crystal & space group & system & functional & remark & substitution energy [eV] \\
\hline
TeSe2 & - & Ta substituting for Te in a sheet, 1 in 16 & LDA & doubtful: it includes the strain energy of another functional's geometry & -2.1 \\
CsCl-type CoSi & - & copper incorporated on the cobalt sublattice (Cu$_{\mathrm{Co}}$), 1 out of 16 & r2SCAN & - & 1.9 \\
orthorhombic NbKO$_3$ & - & bismuth incorporated on the niobium sublattice (Bi$_{\mathrm{Nb}}$), 1 out of 6 & PBEsol & doubtful: the cell isn't fully relaxed & 7.2 \\
monoclinic HfSe$_3$ & P2$_1$/m & lanthanum incorporated on the hafnium sublattice (La$_{\mathrm{Hf}}$), 1 out of 8 & rVV10 & - & -0.5 \\
AgZn2AlO4 & I-42m & Ge substituting for Al, 1 in 4 & r2SCAN+rVV10 & - & 4.0 \\
orthorhombic CuZr$_2$P & Amm2 & palladium incorporated on the copper sublattice (Pd$_{\mathrm{Cu}}$), 1 out of 7 & r2SCAN & - & -0.3 \\
Pt & Fm-3m & Sn substituting for Pt, 1 in 27 & PBEsol & doubtful & -1.4 \\
monoclinic ordered Ga$_{0.25}$Al$_{0.75}$Sb & Pm & lead incorporated on the gallium sublattice (Pb$_{\mathrm{Ga}}$), 1 out of 4 & PBEsol & - & 1.1 \\
orthorhombic Rh$_3$IrY$_2$Ge$_4$ & C222 & indium incorporated on the germanium sublattice (In$_{\mathrm{Ge}}$) (next to 1 Ge and 4 Rh), 1 out of 12 & MACE-MPA-0 (machine-learned potential) & - & 1.2 \\
tetragonal In$_4$CuAg$_3$Te$_8$ & P$\bar{4}$ & germanium incorporated on the indium sublattice (Ge$_{\mathrm{In}}$) (site 2 of 3), 1 out of 8 & MACE-MPA-0 (machine-learned potential) & - & 1.1 \\
orthorhombic AlIn$_2$Sb$_3$ & Cmc2$_1$ & zinc incorporated on the aluminum sublattice (Zn$_{\mathrm{Al}}$), 1 out of 4 & HSE06 & doubtful: it includes the strain energy of another functional's geometry & 0.0 \\
Al8C3N4 & R-3m & As substituting for Al (next to 1 N), 1 in 24 & TM & doubtful: it includes the strain energy of another functional's geometry & 3.9 \\
Ti3MoRu2 & P4/mmm & Ag substituting for Ru, 1 in 8 & LDA & doubtful: it includes the strain energy of another functional's geometry & 1.7 \\
As2Te3 & P-1 & Si substituting for As, 1 in 14 & HSE06+D3(BJ) & doubtful: it includes the strain energy of another functional's geometry & 0.2 \\
orthorhombic Li$_2$KAs & Pmmn & manganese incorporated on the lithium sublattice (Mn$_{\mathrm{Li}}$), 1 out of 32 & r2SCAN & - & 1.4 \\
tetragonal V$_2$Te & P4/nmm & iodine incorporated on the tellurium sublattice (I$_{\mathrm{Te}}$), 1 out of 8 & r2SCAN+D3(BJ) & - & 0.7 \\